Simulation summary

With HSE06 on r²SCAN geometries, we obtain for an O atom (bonded to 2 In and 1 Zn; 3.82 Å from the defect) at interstitial H (charge -1; as a hydroxyl; nearest metals In at 2.5 Å, Zn at 2.7 Å, Zn at 2.7 Å, In at 3.6 Å and Ga at 3.6 Å) in low-density non-crystalline InGaZnO4 (mass density 4.75 g/cm³) (remark: such values missed their lab check; a learned potential made the glass; metals trap two of the electrons, and in HSE06 such forms are almost never as stable as charge +1) a NQCC C_Q for ¹⁷O of 4.59 MHz. With hybrid DFT (HSE06), we obtain for Pt on Si's site with added H near the interface of HfO2/SiO2 on Si0.75Ge0.25(001) strained to Si (3.1 Å into the Si0.75Ge0.25 from interface 1, the upper (001) face of Si0.75Ge0.25 against SiO2) (remark: one site in one model; not checked against measurements) a passivation energy referenced to molecular H2 (negative = exothermic, EF at mid-gap of Si0.75Ge0.25) of -0.19 eV. With HSE06-D3(BJ)//r²SCAN+rVV10, we obtain for the etch step (*N)Si(OH)3 + H2O(g) → *NH + Si(OH)4(g) (H2O breaking the last Si-N back bond, with a neighbouring group of the surface as the proton's relay; once the site has reacted with 2 H2O) on OH/NH-terminated β-Si3N4(0001) (6.0 OH/nm², 6.0 NH/nm²) (1.50 nm² surface cell) (remark: one edge is a state of the slab's back; the reference surface relaxed to a lower form; the surface is metastable, as it has a lower form) a computed band gap of the thin slab before the reaction step, including surface states of 5.03 eV, a slab HOMO energy vs. vacuum before the reaction step of -7.11 eV, a LUMO level of the slab before the etch step (E_vac = 0) of -2.09 eV, a computed post-step slab gap (thin slab, incl. surface states, free of gaseous products) of 5.05 eV, an E_HOMO − E_vac of the slab (after the step, any gaseous product desorbed) of -6.52 eV and an E_LUMO − E_vac of the slab (after the step, any gaseous product desorbed) of -1.48 eV. Calculations on an O atom (neighbours Ga at 1.86 Å (which has 4 O), Zn at 1.95 Å (3 O), Zn at 2.10 Å (4 O), Zn at 2.13 Å (4 O); 2.48 Å from the defect) at an O vacancy holding one H (charge +1; as H on metal; the missing O was bonded to 2 Ga and 1 Zn; nearest metals Zn at 1.9 Å, Ga at 2.0 Å, Ga at 2.5 Å, Ga at 3.1 Å and Ga at 3.2 Å) in a-Ga-Zn-O (cation ratio Ga:Zn = 2:1) with HSE06 ΔSCF on r²SCAN geometries (remark: not checked against measurements; a learned potential made the glass; without the cell's charged background, about 0.2 eV higher per unit of positive charge) yield an O 1s core-level shift (CLS) from the mean O binding energy in the pristine film of 0.56 eV. With DD-PBE0 on HSE06 geometries, we obtain for aluminum-site vanadium in wurtzite aluminium nitride (charge +1, spin 1/2, about Cs symmetry, nucleus: Al with 4 N at 1.87 to 1.92 Å, 3.15 Å from the atom with the most spin, mean of 2 alike) (remark: sensitive to the k-mesh; the isotropic part lacks core polarization) an isotropic hyperfine parameter a for ²⁷Al of 12.5 MHz and a ²⁷Al dipolar hyperfine coupling b (A∥ = a_iso + 2b) of 1.28 MHz. Calculations on Nb on Zr's site next to interstitial O in monoclinic ZrO2 (P21/c) (charge -2, spin 1/2, about C1 symmetry, nucleus: Nb with 8 O at 2.04 to 2.39 Å, part of the defect and with the most spin) with r²SCAN on HSE06 geometries (remark: not checked against measurements) yield a CQ(⁹³Nb) of 76.2 MHz. With HSE06 ΔSCF on r²SCAN+rVV10 geometries, we obtain for an Al atom (in AlCl2; bonded to 2 Cl, and to 3 O of the surface) of the adsorbed product of the step O-H* + AlCl3 → O-AlCl2* + HCl on hydroxylated monoclinic HfO2(001), with 7.6 bridging OH per nm² (coverage 0.95 per nm²) (remark: not checked against measurements; the product may have lower forms) an EB(Al 2p3/2) − EB(Al 2p3/2 of Al bonded to 3 Cl in gas-phase AlCl3) of -3.33 eV. Calculations on SiH3N(CH3)2* → N(CH3)2* + SiH3* on C54-TiSi2(111) (Si-terminated) with 5.9 I/nm² preadsorbed (surface cell area 1.36 nm²) with harmonic transition-state theory on RPBE//rev-vdW-DF2 (remark: an adsorbed state may be short-lived; the layer has a lower arrangement that the search missed; the surface itself rearranges; may be too fast, as any rise to the separated fragments isn't counted; the reactant is unbound in this method, so this means little) yield a 200 °C forward rate constant, log10(k/s⁻¹) of -6.3, a 300 °C forward rate constant, log10(k/s⁻¹) of -3.5 and a 400 °C forward rate constant, log10(k/s⁻¹) of -1.6. Calculations on the Cd_C defect in diamond (carbon) (charge +1, spin 3/2, about Td symmetry, nucleus: C with 4 C at 1.49 to 1.56 Å, 1.49 Å from the atom with the most spin, mean of 12 alike) with r²SCAN on HSE06 geometries (remark: in a test radical the isotropic part was over 25% off the all-electron value) yield an isotropic ¹³C hyperfine coupling constant of -5.24 MHz and a dipolar part of the ¹³C hyperfine interaction, (A∥ − A_iso)/2 of 0.82 MHz. With rev-vdW-DF2, we obtain for Nb in place of one Si atom 2.6 Å below the Si/Ti-terminated Ti5Si3(0001) surface (remark: this method missed its lab check on pure metals) a Nb_Si defect formation energy with chemical potentials from solid Nb and solid Si of 2.99 eV and an E_segr from a like site at 5.1 Å depth to this site (negative if exothermic) of -0.32 eV. With r²SCAN+rVV10, we obtain for the reaction Ti-O + CH3OH → Ti-OCH3 + H-O of one molecule with one Ti-O bond in TiO2 (amorphous) (in the product for a single 1.93 Å bond picked because its product lies low, with 5 O on the attacked Ti and 2 Ti on the leaving O at 155° to the bond) (remark: a learned potential made the glass; other bonds change too; the attacked bond doesn't fully break) a distance of the departing oxygen atom from the attacked titanium atom of 2.26 angstrom, a Ti–O distance (attacked atom to the molecule's O) of 1.99 angstrom, an O(molecule)–H(transferred) distance of 3.64 angstrom and a distance of the transferred hydrogen atom from the leaving oxygen atom of 0.98 angstrom. With PW6B95-D3(BJ)//ωB97X-D3(BJ), we obtain for the protonolysis reaction ZrCl2F2(g) + HF(g) → ZrClF3(g) + HCl(g) (remark: the same calculation in ωB97M-V missed its lab check on transition metals' reaction enthalpies) a ΔrH(298 K) of -21.5 kJ/mol.